Computed values

Calculations on Ge-site Y in rutile GeO2 [P42/mnm] (charge state -1) with DFT-r2SCAN (remark: rough, as an atom is too loosely held to be harmonic) yield an on-site IFC of Y (softest axis) of 14.0 eV/Å², an intermediate principal value of the onsite force-constant tensor Φ_ii of the yttrium atom of 26.5 eV/Å² and an Y self-force constant along the stiffest principal axis of 34.1 eV/Å².
Calculations on Al-site Y in wurtzite AlN [P63mc] (zero net charge) with DFT-r2SCAN yield an on-site IFC of Y (softest axis) of 20.1 eV/Å², an intermediate principal value of the onsite force-constant tensor Φ_ii of the yttrium atom of 24.6 eV/Å² and an Y self-force constant along the stiffest principal axis of 24.6 eV/Å².
Calculations on substitutional Y in diamond cubic Si (relaxed off-site Y configuration, -1 charge state) with DFT-PBEsol (remark: from a small supercell, whose images affect the defect strongly; rough, as it relaxed to another structure than r2SCAN's; that move may be an artifact of one k-point; rough, as its distortion may be an artifact of one k-point) yield an on-site IFC of Y (softest axis) of 4.4 eV/Å², an intermediate principal value of the onsite force-constant tensor Φ_ii of the yttrium atom of 5.6 eV/Å² and an Y self-force constant along the stiffest principal axis of 11.4 eV/Å².
Calculations on B-site Y in cubic BN [F-43m] (zero net charge) with DFT-HSE06 (remark: from a small supercell, whose images affect the defect strongly) yield an onsite force constant Φ_ii of the yttrium atom along any direction of 38.5 eV/Å².
Calculations on Si-site Y in 3C-SiC [F-43m] (charge state -1) with DFT-r2SCAN yield an onsite force constant Φ_ii of the yttrium atom along any direction of 22.2 eV/Å².
Calculations on In-site Y in c-In2O3 (In site with C2 symmetry, neutral charge state) with DFT-PBEsol yield an on-site IFC of Y (softest axis) of 13.7 eV/Å², an intermediate principal value of the onsite force-constant tensor Φ_ii of the yttrium atom of 16.4 eV/Å² and an Y self-force constant along the stiffest principal axis of 17.9 eV/Å².